Calculated properties

compound & method & remark & result \\
\hline
one N$_{2}$ molecule on unsupported graphene with a divacancy whose 4 dangling-bond sites are occupied by N in place of C & HSE06-D3(BJ) on r²SCAN+rVV10 geometries & r2SCAN+rVV10 missed its lab check on the few such cases measured; the gas bonds to the opening on its way, and may stay there; the molecule splits and forms again on the way; partly strain, at r2SCAN+rVV10's lattice constant & permeation TS energy (gas-phase reference) 5.59 eV; permeation barrier height E(TS) − E(physisorbed) 5.75 eV \\
one N2 molecule on free-standing monolayer h-BN with a divacancy & HSE06-D3(BJ) on r²SCAN+rVV10 geometries & r2SCAN+rVV10 missed its lab check on the few such cases measured; bonds of the sheet break open; one such state, which may not be the lowest & energy relative to the free gas when chemisorbed -5.64 eV \\
single NO molecule on freestanding single-layer 1H-MoS$_{2}$ with a V_MoS6 vacancy complex (one Mo and all six neighbouring S removed) & r²SCAN+rVV10 & r2SCAN+rVV10 missed its lab check on the few such cases measured; the empty opening is metastable; one such state, which may not be the lowest & dissociative chemisorption energy with respect to the gas-phase reference -8.12 eV \\